First-principles data

tetragonal La2Pt4Al3Si (space group P-4m2), Ni_Pt center (site 1 of 3), substitution level 1/16 by GGA-PBEsol => electronic density of states near the Fermi level (within about 0.4 eV) 0.619 states/eV per atom
rhombohedral InAu2Sb(11-20) (space group R-3m), 8.3 Å thick by PBEsol+D3 => work function φ 4.4 eV
D03 Cu3Al, Pd_Al center, substitution level 1/8 by WC => electronic density of states near the Fermi level (within about 0.4 eV) 0.273 states/eV per atom
NdH2O2Cl (space group P21/m) by HISS => calculated largest energy gap near the Fermi level 6.735 eV, calculated HOMO-LUMO gap 6.735 eV, maximum local spin moment 2.904 μ_B
trigonal HgBi2(10-10) (space group P-3m1), 11.7 Å thick by v2-sregTM => calculated energy band gap 0.0 eV
trigonal YCr2O6(11-20) (space group P-31m), 9.8 Å thick by r²SCAN => VBM depth below vacuum 5.8 eV
tetragonal NiAu4 (space group I4/m) by AM05 => electronic density of states near the Fermi level (within about 0.2 eV) 0.519 states/eV per atom
1T-tantalum(IV) sulfide, Cu_Ta center, substitution level 1/9 by r²SCAN+rVV10 => substitutional energy 2.8 eV
tetragonal Cu2CdGeS4 (copper cadmium germanium sulfide) (space group I-42m), (100)-oriented surface, 8.2 Å thick by r²SCAN => E_surf 0.9 J/m2
orthorhombic HfTi2N2(100) (space group Immm), 6.2 Å thick by GGA-PBEsol => work function φ 3.3 eV
orthorhombic HfMoGe(001) (space group Pnma), 8.3 Å thick by GGA-PBEsol => E_surf 2.4 J/m2
monoclinic Te4As3PS2 (space group Cm) by PET-OMAD-S+D3(BJ) (machine-learned potential) => volume 23 Å³/atom